* HfO2 (Pca21), Y on Hf's site next to a vacancy of O, charge +2, spin 1/2, on the O site with 3 Hf at a mean 2.10 Å, about C1 symmetry, nucleus: Hf with 7 O at 2.08 to 2.23 Å, 2.11 Å from the atom with the most spin: PBEsol on HSE06 geometries (remark: the electron may be partly the host's own) net spin on the atom (in its Voronoi cell) -0.005 electrons
* 4H-SiC (P63mc), Ag on Si's site, 4H polytype, charge +1, spin 1, on the hexagonal site of Si, about C1 symmetry, nucleus: Si with 4 C at 1.85 to 1.89 Å, 1.85 Å from the atom with the most spin: r2SCAN on HSE06 geometries net spin on the atom (in its Voronoi cell) 0.009 electrons